fcc Au by SevenNet-l3i5 (machine-learned potential) → bulk modulus 139 GPa; vs measured: bulk modulus 167 GPa (fcc, 298 K)
ZnGeN2 (No. 160) by SevenNet-l3i5+D3(BJ) (machine-learned potential) → bulk modulus 169 GPa
Ag3Cu5 (No. 139) by r2SCAN → bulk modulus 134 GPa
Mg4SiGe (P4/mmm) by PBE → bulk modulus 52 GPa
Al4Ga2As2PSb3 (No. 6) by PBEsol → bulk modulus 62 GPa
Zr2TiSiO8 (I-4m2) by MACE-MPA-0 (machine-learned potential) → bulk modulus 194 GPa
In2Ga2S2TeSe (P31m) by PET-OMat-S+D3(BJ) (machine-learned potential) → bulk modulus 28 GPa
WVO4 (Cmmm) by PBE → bulk modulus 218 GPa
BiSb3Sn4O14 (No. 166) by SevenNet-0 (machine-learned potential) → bulk modulus 158 GPa
Cs8Mg4Sb3AsI4 (P1) by PET-OMAD-S (machine-learned potential) → bulk modulus 12 GPa
Ga3In3Se5Te (No. 8) by MACE-MPA-0+D3(BJ) (machine-learned potential) → bulk modulus 30 GPa
ScKRb2H6 (No. 225) by PBE → bulk modulus 19 GPa
ordered TiSi0.5Ge0.5 (No. 12) by PET-OMAD-S (machine-learned potential) → bulk modulus 122 GPa
ordered BiOBr0.25Cl0.75 (No. 107) by PBE+D3(BJ) → bulk modulus 51 GPa
Zr3WRu2Si3 (Amm2) by PET-OMAD-S (machine-learned potential) → bulk modulus 185 GPa
Ir3Ru7 (No. 156) by MACE-MPA-0 (machine-learned potential) → bulk modulus 379 GPa